Computed values

formula & space group & method & average DOS within approximately ±0.2 eV of the Fermi level [states/eV per atom] \\
\hline
tetragonal Ni$_5$TlP & P4/mmm & OFR2 & 0.249 \\